GW (G0W0 from PBE) predicts that ZnTe (F-43m) (at 1 GPa) has a theoretical smallest direct gap of 2.379 eV. As measured, ZnTe (zinc blende, F-43m) at ambient pressure has a band gap of 2.25 eV.
PBEsol gives HfSiC$_{2}$ (R3m) ((0001) biaxial strain, ε = -0.5%) a theoretical smallest direct gap of 1.188 eV.
GW (G0W0 from PBEsol) gives AlAs a theoretical smallest direct gap of 2.893 eV. Experiment gives it a smallest direct gap of 3.03 eV (zinc blende, 300 K).
HSE06@PBE gives ZnO (biaxially strained by -2.4% in the (0001) plane, cell otherwise fixed) a theoretical smallest direct gap of 2.670 eV. Experimentally, unstrained ZnO (wurtzite, P63mc) has a band gap of 3.37 eV (bulk).
r2SCAN gives InP a theoretical smallest direct gap of 1.038 eV. Experiment gives it a band gap of 1.35 eV (300 K).
PBE0 predicts that HgZn$_{2}$Se$_{2}$Te (P3m1) has a theoretical smallest direct gap of 1.626 eV.
GW (G0W0 from PBE) gives InAl$_{3}$N$_{4}$ (P3m1) a theoretical smallest direct gap of 2.588 eV.
r2SCAN+rVV10 predicts that CuAu-ordered GaAlN2 (P-4m2) (-0.5% biaxial strain in the (001) plane) has a theoretical smallest direct gap of 3.383 eV.
PBE predicts that rutile GeO$_{2}$ (P4$_{2}$/mnm) ((001) biaxial strain, ε = +3%) has a theoretical smallest direct gap of 1.068 eV. When unstrained GeO2 (rutile, P42/mnm) is measured, the band gap is 4.6 eV.
LDA gives zincblende AlP (at 1 gigapascals) a theoretical smallest direct gap of 3.340 eV. In the lab, AlP (F-43m) at ambient pressure shows a smallest direct gap of 3.6 eV (298 K, at zone centre).
HSE03 predicts that InGaAs$_{2}$ (P-4m2) (keeping the InGaP$_{2}$ lattice) has a theoretical smallest direct gap of 1.277 eV. In experiments on Ga0.5In0.5As (alloy, F-43m), the band gap is 0.72 eV (polycrystal, 300 K, direct, n = 5e16 to 2.5e18 cm-3, photoconductivity).
HSE06@PBE predicts that NaNGeO (R3m) has a theoretical smallest direct gap of 1.612 eV.
PBE0@PBE gives reidite (ZrSiO$_{4}$) a theoretical smallest direct gap of 7.268 eV.
GW (G0W0 from PBE) predicts that Zn2SSe (P-4m2) (+3% biaxial strain in the (001) plane) has a theoretical smallest direct gap of 2.472 eV.
GW (G0W0 from PBE) gives 2H-SiC (P6$_{3}$mc) a theoretical smallest direct gap of 4.995 eV. Experimentally, SiC (3C, F-43m) has a smallest direct gap of 6.0 eV (298 K).
HSE06@PBE gives K$_{2}$SrC$_{2}$O$_{6}$ (R-3m) (keeping the K$_{2}$CaC$_{2}$O$_{6}$ lattice) a theoretical smallest direct gap of 6.115 eV.